First-principles data

a silicon dangling bond (three carbon neighbors) with added fluorine near the interface between SiO$_{2}$ and the (11$\bar{2}$0) face of 4H-SiC (0.8 Å into the 4H-SiC from interface 2) was studied in HISS (remark: one site in one model; the site was built around H, so may be tight; a lower structure may be missing; not checked against measurements), where its binding energy with respect to atomic F (positive = exothermic binding), q = 0 → 0 equals 6.03 eV, its binding energy relative to an isolated F atom (positive if bound) with the Fermi level at the 4H-SiC valence band maximum equals 4.04 eV, its F removal energy referenced to the free atom at E$_{F}$ = (E$_{c}$ + E$_{v}$)/2 of 4H-SiC (positive if bound) equals 5.88 eV and its energy cost of removing the bound F as a free atom with E$_{F}$ at the conduction band edge of 4H-SiC equals 5.78 eV.

the gas-phase dissociation RhCp(SMe2)⁻ → Rh(SMe2) + Cp⁻ was studied in ωB97M-V//ωB97X-D3(BJ) (remark: not checked against measurements), where its dissociation energy (T = 0 K) equals 1.90 eV.

Within HSE06 hybrid DFT, a Ga vacancy with added H near the interface of amorphous SiO2 on amorphous InGaZnO4 (model 2) (2.4 Å into the amorphous InGaZnO4 from interface 1) (remark: one site in one model; the defect moves or rebonds away from this site; includes a wider rearrangement of the stack; not checked against measurements) is found to have a binding energy with respect to atomic H (positive = exothermic binding), q = 0 → 0 of 4.42 eV and a detachment energy of hydrogen as a free atom when the Fermi level lies at the conduction band edge of amorphous InGaZnO$_{4}$ of 3.58 eV.

a neutral Rh atom interacting with a neutral Tl atom in vacuum (lowest electronic state found, relative to the separate atoms) was studied in scalar-relativistic PBE0 (remark: not checked against measurements), where its interaction energy at a separation of 0.9 Å equals 468.1 eV and its interaction energy at a separation of 1 Å equals 296.6 eV.

A C atom (in C3H6O; bonded to 3 H and C; one of 2 alike) of reacted acetone (inserted into a surface Si-Si bond) on Cl-terminated Si(100)-(2×1) (one Cl per dimer atom) (coverage 0.85 per nm²) was studied in r2SCAN ΔSCF on r2SCAN+rVV10 geometries (remark: other products may be lower), where its C 1s binding energy (referenced to the vacuum level of the adsorbate-free surface, calibrated to one measured line) equals 289.75 eV.

halite-type AlN with scandium replacing 33.3% of the host cations (stress-free, one quasi-random Al32Sc16N48 cell) was studied in DFT (PBEsol), where its lattice parameter a equals 4.211 Å.

NaSi$_{6}$ (No. 63) (r2SCAN structure, axes a < b < c) was studied in r2SCAN meta-GGA, where its ballistic conductance per unit area across the (001) plane equals 0.276 ×10¹⁵ S/m², its ballistic conductance per unit area across the (100) plane equals 0.453 ×10¹⁵ S/m², its ballistic conductance per unit area across the (010) plane equals 0.170 ×10¹⁵ S/m², its ballistic conductance per unit area across the (110) plane equals 0.432 ×10¹⁵ S/m², its ballistic conductance per unit area across the (101) plane equals 0.444 ×10¹⁵ S/m² and its ballistic conductance per unit area across the (011) plane equals 0.212 ×10¹⁵ S/m².

Within PBEsol on rescaled r2SCAN geometries, a free-standing (100) slab, 0.77 nm thick, of NiSi (No. 62) (12 atomic layers, both faces Si-terminated and cut 0.87 Å above the next Ni layer) is found to have a density of states at the Fermi level of 0.478 states/(eV atom).